Calculations on Ca3Si4 (Immm) with r²SCAN yield a dNN(Si–Si) of 2.38 Å and a nearest-neighbour Ca–Si distance of 3.06 Å.